Formula	Space group	Case	Functional	Remark	Result
WVS4	P-3m1	+1% biaxial strain in the (0001) plane	PBE+D3(BJ)	-	mean atomic volume 17.2 Å^3/atom
EuSrHfZrO6	F-43m, cubic	at a pressure of 4 GPa	PBE	-	unit-cell edge length a 8.240 Å; calculated density 7.187 g/cm3; mean nearest-neighbor separation 2.225 Å; smallest first-neighbour distance of zirconium 2.069 Å; longest Zr–X distance (X = first-shell neighbor) 2.069 Å; volumetric strain -2.357 %
SnGe6SeTe6	Cm	-	r2SCAN	-	orientationally averaged effective hole mass (harmonic average) 0.178 m₀
Pb2CGe	R3m, rhombohedral	-	PET-MAD-S 1.6 (machine-learned potential)	without LO-TO splitting	top zone-centre optical mode 460 cm⁻¹
HfZrSiGeO8	I-4m2, tetragonal	-	LDA	-	mean atomic volume 11.0 Å^3/atom
Sn2ZrTiO6	Pmm2, orthorhombic	-	PBEsol	-	mean atomic volume 13.5 Å^3/atom
Cu2AlGaO4	P-31m	-	revPBE	doubtful	orientationally averaged effective hole mass (harmonic average) 4.113 m₀
AgAl	Pm, monoclinic	+3% biaxial strain in (001), no Poisson relaxation	PET-OMAD-S (machine-learned potential)	-	E(ε) − E(0) 18.29 meV per atom; mean in-plane stress (negative in compression) 5.623 GPa